Calculated properties

monoclinic hafnium dioxide [P21/c, monoclinic], Cu interstitial (Cu_i), charge +2, spin 1/2, about Ci symmetry, nucleus: Hf with 7 O at 2.02 to 2.29 Å, 3.29 Å from the atom with the most spin, mean of 2 alike
functional: DD-PBE0 on HSE06 geometries
remark: hardly checked against measurements for such a metal; the isotropic part lacks core polarization
isotropic ¹⁷⁷Hf hyperfine coupling a: -1.89 MHz
axial ¹⁷⁷Hf hyperfine coupling b (A∥ = a + 2b): 0.07 MHz